First-principles data

CuNiO₂, (100) surface slab, approximately 7 Å thick, indexed in the unit cell of the ordered structure | DFT-PBEsol | calculated band gap 0.0 eV
Hf₃Ni₂Si₄ (C2/m), (010) facet, 7.8-Å-thick slab | DFT-HSE06 | calculated band gap 0.0 eV
Hg₂Zn₃Se₅ (Cm), neutral Se antisite on the Hg site (site 2 of 2), pure-element reservoirs, 30-atom supercell | DFT-r2SCAN | formation energy 1.5 eV
SrScAgSeTe2 (Cmcm), (010) surface, 14.1 Å film | DFT-PBEsol | electron affinity 2.4 eV
Sn₂Ge₃Te₅ (Cm), (010) facet, 4.3-Å-thick slab | HISS (remark: doubtful: it includes the strain energy of another functional's geometry) | surface energy 0.2 J/m²
Zr₅Ru (C2/m), (100) facet, 10.2-Å-thick slab | r2SCAN+SOC | density of states within about 0.2 eV of the Fermi level 1.266 states/eV per atom
La₄BiAs₂Se (P2/m), substitutional W on the Bi site, on 1 of 4 sublattice sites | optB88-vdW (remark: doubtful: it includes the strain energy of another functional's geometry) | substitution energy 6.3 eV
CaIrGaAl (C2/m), (001) surface, 14.2 Å film | DFT-PBEsol | work function 4.0 eV
Ti₂NbMoC₄ (R3̄m), (112̄0) facet, 4.6-Å-thick slab | DFT-HSE06 | work function 4.1 eV
ZrTiN₂ (P3̄m1), (101̄0) facet, 9.0-Å-thick slab | DFT-HSE06 | density of states within about 0.2 eV of the Fermi level 0.279 states/eV per atom
Y₃Pt₂PdIn₂Sn (Amm2), (010) facet, 6.6-Å-thick slab | optB88-vdW (remark: doubtful) | density of states within about 0.2 eV of the Fermi level 0.947 states/eV per atom
Pb₄Cd₃S₅Te₂ (P1), neutral Pb monovacancy (site 2 of 4), cell size N_atoms = 28 | DFT-PBEsol | calculated widest gap near the Fermi level 0.761 eV | calculated gap between filled and empty levels 0.000 eV